Crystal, Space group, Functional, Volume [Å³ per atom]
Ca3Ag3AsP2, P3, r2SCAN+D3(BJ)-ATM, 20.1